Calculated properties

## bare Mo(110), surface Mo atom (bonded to 10 Mo, and to C of the adsorbate; 0.1 Å above the adsorbate-free surface's top heavy atom; one of 2 alike) beside intact adsorbed CH2, coverage 0.89 per nm²
r2SCAN ΔSCF on r2SCAN+rVV10 geometries results
Mo 3d5/2 BE (vs. EF, one-point calibration to experiment): 227.78 eV
ΔEB(Mo 3d5/2) relative to the substrate line: -0.12 eV
initial-state component of the Mo 3d5/2 binding energy shift with respect to the substrate line: 0.01 eV
final-state contribution to the Mo 3d5/2 core-level shift relative to the substrate peak: -0.13 eV

## additional He atom in a-TiN, in one cell, at the highest saddle of the easiest endless path, with nearby atoms Ti 1.86, Ti 1.91, Ti 2.22, Ti 2.27 Å away
r2SCAN results
remark: a learned potential made the glass; no mode is imaginary here, as the unstable one also moves the host
He vib. freq. (lowest of 3, fixed host): 166 cm^-1
second-highest of the three vibrational frequencies of He in the frozen host: 382 cm^-1
vibrational frequency ν_max of He (highest of 3 modes, fixed host): 794 cm^-1

## amorphous Ga-Zn mixed oxide with a molar Ga-to-Zn ratio of 1:2, Zn atom (bonded to 4 O at 1.94 to 1.97 Å), no defects, quench #5
HSE06 on r2SCAN geometries results
remark: such values missed their lab check; a learned potential made the glass
⁶⁷Zn NMR quadrupolar coupling parameter C_Q: -20.3 MHz

## diamond cubic silicon (space group Fd-3m, no. 227), pair made of a substitutional Au impurity and a substitutional N impurity (AuSi–NSi), total spin moment of 1 μB in the +1 charge state and 2 μB in the 0 charge state
HISS results
remark: the spin is unsure; such values missed their lab check
structural relaxation energy of the q = +1 state from the atomic positions of the q = 0 state: 0.14 eV
Huang–Rhys factor in charge state +1, starting from the geometry of charge state 0: 7.1
effective vibrational energy ħΩ of the charge +1 state along the +1/0 configuration coordinate: 19 meV
structural relaxation energy of the q = 0 state from the atomic positions of the q = +1 state: 0.14 eV
Huang–Rhys factor in charge state 0, starting from the geometry of charge state +1: 7.1
effective vibrational energy ħΩ of the charge 0 state along the +1/0 configuration coordinate: 19 meV

## a-In–Ga–Zn–O with cation ratio In:Ga:Zn = 2:1:3, In atom (neighbours O at 2.06, 2.09, 2.12, 2.19 and 2.44 Å; nearest metal Ga at 3.40 Å; 2.34 Å from the defect) at an O vacancy (charge +2; the missing O was bonded to 2 In and 2 Zn; nearest metals In at 2.3 Å, In at 2.6 Å, Zn at 2.7 Å, Zn at 3.0 Å and Zn at 3.1 Å)
HSE06 ΔSCF on r2SCAN geometries results
remark: not checked against measurements; a learned potential made the glass; without the cell's charged background, about 0.2 eV higher per unit of positive charge
ΔEB(In 3d) with respect to the pristine-film In average: 0.38 eV

## cubic BN (F-43m) with Sn on 1.56% of the B sites (1.3×10²¹ cm⁻³), periodic array of neutral dopants, at the undoped r2SCAN lattice, no spin-orbit coupling
r2SCAN results
remark: the same calculation in HSE06 missed its lab check
computed change in Eg on adding as many electrons to the undoped host in jellium: -0.011 eV
electron optical effective mass (undoped host, same electron concentration, jellium background): 0.417 m₀
unscreened plasma frequency of the undoped host with the same number of electrons in a jellium background: 2.10 eV

## the gas-phase protolysis WHCl4 + H2 → WH2Cl3 + HCl
PW6B95-D3(BJ)//ωB97X-D3(BJ) results
remark: the same calculation in ωB97M-V missed its lab check on transition metals' reaction enthalpies; a structure keeps a stray imaginary mode; strong spin-orbit coupling is left out
enthalpy change from reactants to products at 298 K: 72.2 kJ/mol

## α-Al2O3 (space group R-3c), interstitial Ag, net spin 1 μB at charge +2 and 0 μB at charge +1
r2SCAN results
remark: the same atoms are lower as another defect; such values missed their lab check
FWHM at 0 K of the luminescence from electron capture by a centre of charge +2: 0.76 eV

## monoclinic zirconia, pair made of Ti replacing Zr and a vacant O site (TiZr–VO), charge +1, spin 1/2, on the O site with 3 Zr at a mean 2.09 Å, about C1 symmetry, nucleus: O with 1 Ti at 2.12 Å and 3 Zr at 2.14 to 2.25 Å, 2.12 Å from the atom with the most spin
DD-PBE0 on HSE06 geometries results
¹⁷O isotropic hyperfine coupling constant: -4.10 MHz
electron–nuclear dipolar coupling constant T for ¹⁷O (A∥ = A_iso + 2T): -2.80 MHz
CQ(¹⁷O): 0.41 MHz
atomic spin population (Voronoi partitioning): 0.017 electrons

## tetragonal (P42/nmc) ZrO2 with Nd on 6.25% of the cation sites and compensating vacancies on 1.56% of the O sites, clamped to the polar phase's (001) plane at -2% biaxial strain, in its own lowest orientation, one quasi-random Zr30Nd2O63 cell
r2SCAN+rVV10 results
average QTAIM atomic charge of Nd: 2.22 e
average QTAIM atomic charge of Zr: 2.69 e
average QTAIM atomic charge of O: -1.35 e

## niobium diboride (space group P6/mmm, no. 191), Pt replacing B (PtB)
RPBE on r2SCAN geometries results
remark: not checked against measurements
dissolution energy of Pt with elemental bulk Pt and B as reference states: 2.12 eV

## amorphous In-Ga-Zn oxide (In:Ga:Zn = 3:2:1), In atom (bonded to 6 O; 3.84 Å from the defect) at an O vacancy holding one H (charge -1; as H on metal; the missing O was bonded to 2 In and 1 Ga; nearest metals Ga at 1.7 Å, In at 1.8 Å, In at 2.2 Å, Ga at 3.1 Å and Ga at 3.4 Å)
LAK on r2SCAN geometries results
remark: such values missed their lab check, which had only other elements; a learned potential made the glass; it may ionize in a larger cell; metals trap two of the electrons, and in HSE06 such forms are almost never as stable as charge +1
¹¹⁵In NMR quadrupolar coupling parameter C_Q: -130 MHz

## Nb (space group Im-3m), free-standing 1.73 nm diameter [111] nanowire, 37 atoms per repeat
r2SCAN results
remark: magnetic here, unlike the bulk, perhaps spuriously; functionals differ widely on its moments; its moments gain little, and may vanish with more k-points; another spin state competes
largest atomic moment, m_max: 0.16 Bohr magnetons
minimum atomic magnetic moment m_min (negative when opposite to the largest moment): -0.12 Bohr magnetons

## amorphous In-Zn mixed oxide with a molar In-to-Zn ratio of 1:2, Zn atom (bonded to 4 O; 3.77 Å from the defect) at an O vacancy with two H 4.1 and 4.2 Å away (charge 0; as two H on metals; the missing O was bonded to 4 In; the metals nearest to the vacant site are In at 2.3 Å, In at 2.6 Å, In at 2.6 Å, In at 2.8 Å and Zn at 3.0 Å)
HSE06 on r2SCAN geometries results
remark: such values missed their lab check; a learned potential made the glass
⁶⁷Zn NMR quadrupolar coupling parameter C_Q: -13.1 MHz

## hydroxylated m-HfO2(-111) surface with 2.3 nm⁻² terminal and 2.3 nm⁻² bridging OH, reaction O-AlMe2* + H2O → O-AlMe(OH)* + CH4 (co-reactant's ligand exchange; following O-H* + AlMe3 → O-AlMe2* + CH4; the grafted Al is bonded to one O and one OH of the surface), 1.31 nm² supercell
HSE06-D3(BJ)//r2SCAN+rVV10 results
computed gap between the highest occupied and lowest unoccupied levels of the unreacted thin slab (surface states included): 5.36 eV
E_HOMO (slab, vs. vacuum, before reaction): -7.18 eV
pre-reaction slab LUMO (vs. vacuum): -1.82 eV
computed thin-slab band gap including surface states at the transition state: 5.78 eV
computed final-state band gap Eg of the thin slab (with surface states, without any gas-phase product): 5.92 eV
E_HOMO − E_vac of the slab after the reaction step with any gaseous product removed: -7.57 eV

## SiO2 on GaN(1-100), O atom (bonded to 2 Si at 1.63 to 1.64 Å with an angle of 140°; 4.7 Å from the defect's centre; 5.3 Å into the amorphous SiO2 from the interface) at an O vacancy (charge 0; 4.3 Å into the amorphous SiO2 from the interface) in a stack
r2SCAN ΔSCF on HSE06 geometries results
remark: atoms' shifts narrowly missed their lab check; one small model of the interface
ΔEB(O 1s) relative to the same atom in the defect-free system: -0.06 eV

## the aqueous equilibrium [Pb(H2O)6]²⁺ + Br⁻ ⇌ [PbBr(H2O)4]⁺ + 2 H2O
LC-ωPBE-D3(BJ)/SMD//B3LYP-D4 with no outer waters results
remark: the same calculation in ωB97M-V/SMD missed its lab check; the method's mean absolute error on like measurements is 10.4 log units
log₁₀ K_bind (25 °C): 8.5

## ordinary Al–O bond in the vicinity of the interface of amorphous Al2O3 on amorphous Si3N4, 1.1 Å into the amorphous Al2O3 from interface 1, total charge 0, reaction: Al-O + H2 → Al-H + H-O
r2SCAN+rVV10 + transition-state theory with a kT/h prefactor results
remark: one path at one site in one model; not checked against measurements
order of magnitude, log10(k/s⁻¹), of the forward rate with zero-point vibrational energy correction at 125 °C: -7.3
order of magnitude, log10(k/s⁻¹), of the forward rate with zero-point vibrational energy correction at 400 °C: 1.2
log10 of the reverse-reaction rate per second with zero-point vibrational energy correction, 125 °C: 7.8
log10 of the reverse-reaction rate per second with zero-point vibrational energy correction, 400 °C: 10.1

## antipolar orthorhombic Pbca HfO2 with a gadolinium cation fraction of 12.5% and a compensating oxygen-vacancy concentration of 3.12% of O sites, in-plane lattice fixed to the polar phase's (001) plane at 0% biaxial strain, most stable orientation of this phase, one Hf28Gd4O62 special quasirandom structure
HSE06 on r2SCAN+rVV10 geometries results
remark: not checked against measurements; 4f levels left out
HOMO energy relative to the polar Pca2_1 film, anion-aligned: -0.05 eV
CBM relative to the polar Pca21 film's CBM, anion-aligned: -0.03 eV

## the reaction Ru(cymene)(tmm)* → Ru(CH2C(CH)CH2)(cymene)* + H* on Ru(0001) precovered with 5.0 O per nm², 1.59 nm² cell, cymene: p-cymene, tmm: trimethylenemethane
RPBE//rev-vdW-DF2 results
remark: the barrier may be too low, as DFT didn't follow the whole path; the reactant is unbound in this method, so this means little
activation barrier relative to the adsorbed reactant: 0.65 eV

## rutile germanium dioxide, Co replacing Ge (CoGe), charge 0, spin 1/2, about D2h symmetry, nucleus: O with 3 Ge at 1.86 to 1.91 Å, 3.46 Å from the atom with the most spin, mean of 4 alike
PBEsol on HSE06 geometries results
¹⁷O isotropic hyperfine coupling constant: 0.85 MHz
electron–nuclear dipolar coupling constant T for ¹⁷O (A∥ = A_iso + 2T): 0.45 MHz
CQ(¹⁷O): 7.63 MHz
atomic spin population (Voronoi partitioning): 0.003 electrons

## Ti at the Σ9 symmetric tilt GB in bcc W with boundary plane (221) and tilt axis [1-10], occupying W lattice sites, 1.11 solutes per nm²
PBEsol+SOC + Landauer transport results
remark: the same calculation in r2SCAN missed its lab check on pure metals' clean boundaries; may not be converged
solute-induced increase in specific grain boundary resistance: 0.050 fΩ m²
AR: 1.99 fΩ m²
electron reflection coefficient R (mean): 60.9 %
G/A (Landauer): 0.3051 ×10¹⁵ S/m²

## Y substituting for Hf near the a-HfO2/a-SiO2 interface, 0.1 Å from interface 2 in a-HfO2, coordinated by 7 O
TASK results
remark: one site in one model; shallow levels aren't counted
stable defect charge from VBM to CBM of amorphous HfO2: -1 e

## amorphous In-Ga oxide (In:Ga = 2:1), Ga atom (bonded to 5 O at 1.83 to 2.09 Å), defect-free, quenched sample 4
r2SCAN results
remark: such values missed their lab check; a learned potential made the glass
⁷¹Ga C_Q: 12.8 MHz
EFG tensor asymmetry: 0.74

## unsupported (0001) film of hexagonal (P-3m1) La2O3, 6 cation layers thick, Y-doped, 1 Y for La per 53 Å² cell, dopants in the topmost cation plane, bare, 2 × 2 lateral supercell, indexing cell 3.9 × 3.9 × 6.1 Å
r2SCAN+rVV10 results
remark: not checked against measurements
mean Y ECoN: 5.7
average nearest-neighbor bond length of Y: 2.373 angstrom
mean net atomic charge of Y from Bader analysis: 2.21 e
average change in the vectors between bonded atoms far from any dopant: 0.02 angstrom

## bare Cu(111), C atom (bonded to N and 3 C) of intact adsorbed tBuNH2, coverage 1.14 per nm²
RPBE ΔSCF on r2SCAN+rVV10 geometries results
remark: not checked against measurements; the hole is probably overscreened in this small cell
core-level C 1s binding-energy shift (relative to C bonded to N and 3 C in gaseous tBuNH2, after adding the adsorbate-free surface's work function): -0.27 eV

## (0001) face of beta-Si3N4 carrying 6.0 OH and 6.0 NH groups per square nanometer, etch step (*N)SiF3 + HCl(g) → *NH + SiClF3(g) (HCl breaking the last Si-N back bond; once the site has reacted with 2 HF), 1.50 nm² surface cell
HSE06-D3(BJ)//r2SCAN+rVV10 with a ωB97M-V cluster correction results
remark: not checked against measurements; the reference surface relaxed to a lower form; the surface is metastable, as it has a lower form
reaction energy from separated reactants to separated products: -0.14 eV

## hexafluoroacetylacetone (enol) adsorbed on fluorinated rutile TiO2(110), with 5.2 terminal F and 5.2 bridging F per nm², not dissociated, surface concentration 0.87E14 cm-2
HSE06-D3//r2SCAN+rVV10 results
remark: not checked against measurements; depends on the slab's thickness; the surface is metastable, as it has a lower form
binding energy to the surface (negative if bound): -0.53 eV

## bare AlN(10-10) surface, surface Al atom (bonded to 3 N, and to N of the adsorbate; 0.1 Å above the adsorbate-free surface's top heavy atom) beside reacted HfCp(NMe2)3 (split into C9H17HfN2 (on Al and N) and C2H6N (on Al)), adsorbed at an areal density of 0.59/nm²
r2SCAN+rVV10 results
remark: other products may be lower
shortest Al–N bond length: 1.81 angstrom
longest Al–N bond length: 1.98 angstrom
d(Al–N_ads): 1.88 angstrom

## a-In–Ga–Zn–O with cation ratio In:Ga:Zn = 5:1:3, In atom (bonded to 6 O at 2.11 to 2.34 Å), no defects, quench #5
r2SCAN results
remark: such values missed their lab check, which had only other elements; a learned potential made the glass
¹¹⁵In NMR quadrupolar coupling parameter C_Q: -114 MHz
EFG tensor asymmetry: 0.30

## bilayer of ZrSSe (S-Zr-Se from the bottom) on GaSe in AbbA AbC stacking, stacking order: bottom → top, anions: uppercase, in-plane lattices: strained to match
optB86b-vdW results
remark: not checked against measurements
potential step ΔV (upper minus lower vacuum): -221.9 mV

## TiN (space group Fm-3m), cleavage through a sheet of Cr on Ti sites in the (100) plane, 2.79 Cr per nm² or 1 per 4 primitive cells of the plane, neutral cell, cut between atomic planes 2.12 Å apart, with Ti and N outermost on both sides, with Cr in the crystal before cleaving
r2SCAN results
Cr Bader charge: 1.56 e
shortest chromium-nitrogen distance: 2.089 angstrom
local magnetic moment on Cr: 2.33 Bohr magnetons
expansion perpendicular to the sheet: 0.01 angstrom